Computed values

r²SCANh run on Cd3Zn3Te2S2Se2 (Cm) finished: calculated band gap = 1.33 eV
PET-OMAD-S (machine-learned potential) run on Pb3Sn2S2Te3 (Cm) finished: B0 = 47 GPa